{"compound": "Y5ScO9", "space_group": "Cm", "method": "derived from the RPA on formation and cohesion (on PBEsol's orbitals)", "random-phase approximation (RPA) formation energy E_f normalized per O atom [eV]": -6.38}